First-principles data

Sc3AuIn2Al3 [P-62m]; rSCAN (remark: doubtful: it includes the strain energy of another functional's geometry); formation energy per atom: -0.6 eV atom⁻¹
C1 Ga2 La1 Mo2 [P4/mmm]; HSE12s; elastic stiffness coefficient c33: 232.1 GPa; elastic stiffness coefficient c44: 98.51 GPa; νH: 0.219; aggregate compressional wave velocity VP: 6.258 km s⁻¹; transverse wave speed cT in a polycrystalline solid: 3.756 km s⁻¹; elastic-constant Debye temperature TD: 480.3 K
As2 C2 Ti3 Zr1 [P3m1], on the lattice of Ti3TaC2As2; PBEsol+SOC; average DOS within approximately ±0.2 eV of the Fermi level: 0.640 states/eV per atom
Au2 Bi3 Ca6 Cu1 [Immm]; DFT (r2SCAN); mean separation ⟨d⟩ between copper and its 8 closest neighbors: 3.281 Å
Cs2CaCd2S4 [C2/m], +1.2% uniaxial strain along [100]; MACE-MPA-0 (machine-learned potential); elastic strain energy: 0.470 meV/atom; uniaxial stress σ (positive in tension): 0.406 GPa
In2Al5Sb4As3 [R3m], at 2 GPa; hybrid DFT (HSE06); calculated bandgap energy: 1.2 eV
Hg1 S3 Te1 Zn3 [P3m1]; r²SCAN+D4; calculated bandgap energy: 0.0 eV
NaAgF2 [P21/m]; GW (G0W0@HSE06); calculated lowest direct bandgap: 4.626 eV
Co1 Pt1 Zn1 Zr1 [F-43m]; DFT (PBEsol); formation energy per atom: -0.5 eV atom⁻¹
Ba3 O7 Sr4 [Immm], -1.2% uniaxial strain along [001]; rigid-ion Morse (force field); elastic strain energy: 0.617 meV/atom; uniaxial stress σ (positive in tension): -0.877 GPa
Hf2 N1 Si1 [P6₃/mmc]; DFT (LDA); mean atomic volume: 14 Å³/atom
Ca1 I6 Mg1 Tl2 [Pm]; r²SCAN+rVV10; calculated bandgap energy: 3.1 eV